First-principles data

Calculations on Al6S2OSe6 (Imm2) with hybrid DFT (HSE06) yield a calculated energy gap of 3.84 eV.
With HSEsol, we obtain for monoclinic Al2Fe9Ga (C2/c) a calculated energy gap of 0.00 eV.
Calculations on rhombohedral B2InO6Tl (R-3) (biaxial ε∥ = -3%, (11-20) plane) with HSE06@PBE yield a calculated energy gap of 3.32 eV.
With DFT (LDA), we obtain for hexagonal AlC2V4Zn (P-6m2) (under uniaxial strain of +3% in the [1-100] direction, other dimensions fixed) a calculated energy gap of 0.00 eV.
With GLLB-SC, we obtain for rhombohedral Na2O6SeZr (R-3) (biaxial ε∥ = -2%, (0001) plane) a calculated energy gap of 4.29 eV.
With DFT (LDA), we obtain for Cd2Sn2ZnSe5 (R3m) a calculated energy gap of 0.00 eV.
Calculations on Ni7PtSn8 (P-3m1) with hybrid DFT (HSE06) yield a calculated energy gap of 0.00 eV.
With LC-ωPBE, we obtain for rhombohedral BrCa4HN2 (R-3m) (remark: doubtful: differences from other cells or methods may come from unequal k-meshes, smearings or other settings) a calculated energy gap of 9.04 eV.
Calculations on CoPd3 (Cmmm) with DFT (PBEsol) yield a calculated energy gap of 0.00 eV.
Calculations on rhombohedral Au4Ca4GeSi3 (R3) with hybrid DFT (HSE06) yield a calculated energy gap of 0.00 eV.
With vdW-DF-C09, we obtain for orthorhombic Ag5Ni3Pt (Imm2) (AFM stacking of FM (100) layers) a calculated energy gap of 0.00 eV.
Calculations on monoclinic Cs2Hg2Te3 (C2/m) with EV93 yield a calculated energy gap of 0.44 eV.